Simulation summary

intermetallic BaPb in #63 / TPSS (remark: doubtful: it includes the strain energy of another functional's geometry) / formation energy from the elements -0.58 eV per atom [expt.: formation enthalpy -150 kJ/mol]
intermetallic CoRh in #156, fixed CoFe cell / DFT (PBEsol) / mean density of states in a window of roughly ±0.2 eV centred on EF 1.293 states/eV per atom / spin polarisation of the electronic states near the Fermi level -1.66 % / largest single-site spin moment (m_max) 1.455 Bohr magnetons